Computed values

Sr3Ir (Pnma) by optB86b-vdW → net magnetic moment μ 0.00 Bohr magnetons per atom
delafossite LaCuO2 (R-3m) by DFT-r2SCAN → net magnetic moment μ 0.00 Bohr magnetons per atom
Gd2W3O12 (C2/c) by DFT-r2SCAN (remark: the magnetic order is undecided) → net magnetic moment μ 0.82 Bohr magnetons per atom
Y3GaTe2 (C2/m) by DFT-r2SCAN → net magnetic moment μ 0.00 Bohr magnetons per atom
Mg6Ge2Si (Immm) by DFT-r2SCAN → net magnetic moment μ 0.00 Bohr magnetons per atom
Zr2SnO6 (C2/m) by PBE0 → net magnetic moment μ 0.00 Bohr magnetons per atom
PrCuS2 (P21/c) by DFT-r2SCAN (remark: 4f moments left out) → net magnetic moment μ 0.00 Bohr magnetons per atom
Rb2CuF5 (P4/mmm) by DFT-r2SCAN → net magnetic moment μ 0.00 Bohr magnetons per atom